## 4H-SiC (P63mc), Cu on Si's site, 4H polytype, hexagonal (h) Si site, charge -2, 1 unpaired electron
HSE06 (partly with r2SCAN force constants) + T-matrix results
remark: not checked against measurements; the defect's scattering is probably a little low; a charged defect's resonance can depend on the cell's size; leaves out scattering by the defect's spin or reorientation; rough, as its electronic state depends on the k-points
lowest phonon scattering resonance frequency (sharp or broad) from phase-shift analysis: 4.5 THz